Computed values

formula & space group & functional & volume [Å³ per atom] \\
\hline
Ba$_{3}$Al$_{2}$WO$_{9}$ & P$\bar{3}$m1 & PBEsol & 12 \\